Simulation summary

A neutral Fr vacancy (4-fold site) in Fr4IrO4 in C2/m (36-atom cell, from the pure elements) was studied in mBEEF (remark: not the ground state; doubtful: it includes the strain energy of another functional's geometry), where its E_form equals 0.87 eV.
Within PBEsol, a neutral Si-on-Mn antisite in Sr2MnSi2O7 in P-421m (48-atom cell, from the pure elements) is found to have an E_form of 1.08 eV.
Within PBEsol, neutral Te on the Bi site in a sheet of BiSbTe3 (20-atom cell, from the pure elements) is found to have an E_form of 1.15 eV.
Within PET-OMat-S (machine-learned potential), a neutral Ag vacancy (site 5 of 7) in Ag14GaSn in Amm2 (32-atom cell, from the pure elements) is found to have an E_form of 0.81 eV.
Within LDA, a neutral vacancy on the La sublattice (site 1 of 2) in La8Sn5Te in I-4 (28-atom cell, from the pure elements) (remark: doubtful: it includes the strain energy of another functional's geometry) is found to have an E_form of 2.58 eV.
A neutral vacancy on the Cu sublattice in AgCuAl6 in Fm-3m (32-atom cell, from the pure elements) was studied in r2SCAN, where its E_form equals 0.73 eV.
Within PBEsol, a neutral vacancy on the Ga sublattice (14-fold site) in YCo4Ga8 in I4/mmm (26-atom cell, from the pure elements) is found to have an E_form of 1.23 eV.
Within PBEsol, neutral Cu on the Sc site (next to 2 Cu) in Sc5Cu2 in C2/c (28-atom cell, Cu-rich) (remark: doubtful: it relaxed to a cell whose proportions differ from the given one's by over 8%) is found to have an E_form of 0.27 eV.
A neutral vacancy on the Br sublattice (site 1 of 3) in NbTeBr3 in P2/c (40-atom cell, from the pure elements) was studied in r2SCAN+D3(BJ), where its E_form equals 2.73 eV.
A neutral vacancy on the Hf sublattice (site 1 of 2) in CaHf3Pd12 in P4/mmm (32-atom cell, from the pure elements) was studied in PBEsol, where its E_form equals 5.28 eV.
A neutral V-on-Ga antisite in VMnGa in I4mm (27-atom cell, from the pure elements) was studied in HSE06 (remark: doubtful: it includes the strain energy of another functional's geometry), where its E_form equals -0.76 eV.
Within MACE-MPA-0 (machine-learned potential), a neutral B interstitial in Ag2Zn3Al2 in C2/m (28-atom cell, from the pure elements) is found to have an E_form of 1.55 eV.